{"formula": "CrSb2", "sg": "Pnnm", "case": "(010) surface, 10.3 Å film", "xc": "r²SCAN", "remark": "not the ground state", "work function [eV]": 4.88}